First-principles data

crystal & system & functional & remark & ²⁵Mg isotropic hyperfine coupling constant [MHz] & ²⁵Mg axial hyperfine parameter b (A∥ = a + 2b) [MHz] \\
\hline
periclase (magnesia) & point defect V$_\text{Mg}$, charge +1, spin 3/2, about C2v symmetry, nucleus: Mg with 6 O at 2.01 to 2.23 Å, 2.23 Å from the atom with the most spin, mean of 3 alike & HSE & HSE06, which gave the structure, may spread the hole too far; the isotropic part lacks core polarization & 1.90 & -0.27 \\
beta-silicon nitride & Mg$_\text{Si}$-O$_\text{N}$ pair, charge +1, spin 1, on the N site with 3 Si at a mean 1.74 Å, about C1 symmetry, nucleus: Mg with 3 N at 1.90 to 2.01 Å and 1 O at 1.94 Å, part of the defect, 1.97 Å from the atom with the most spin & r²SCAN on HSE06 geometries & the isotropic part lacks core polarization & 2.75 & -0.05 \\